According to HSE06 (partly with r2SCAN force constants) + T-matrix and Boltzmann transport, substitutional S on the O site in ZnO (1 × 10²⁰ neutral defects per cubic centimeter) (remark: the same calculation in r2SCAN missed its lab check; the longest shear waves are probably too slow) has a mean phonon-defect scattering rate from the force-constant change alone (0.5 THz) of 0.0065 ns⁻¹ and a mean phonon-defect scattering rate from the force-constant change alone (1 THz) of 0.095 ns⁻¹.